First-principles data

## La6Cu3Ni [Amm2]
PBEsol results
remark: doubtful: the cell and its end members may not have kept one structure
ΔE$_{mix}$ vs. I4/mmm La$_3$Cu$_2$ and I4/mmm La$_3$Ni$_2$: 0.925 meV/atom

## Cu1 La3 Ni1 [Cmcm, orthorhombic]
rev-vdW-DF2 results
remark: doubtful: it includes the strain energy of another functional's geometry
ΔE$_{mix}$ vs. I4/mmm La$_3$Cu$_2$ and I4/mmm La$_3$Ni$_2$: 5.055 meV/atom